Calculated properties

DFT-PBE gives NiAs-type molybdenum mononitride a lattice constant a of 2.858 Å, a lattice constant c of 5.678 Å, a density of 9.094 g/cm³ and a mean distance to the nearest neighbour of 2.176 Å. Experiment gives MoN (hexagonal) a density of 9.2 g/cm³ (298 K).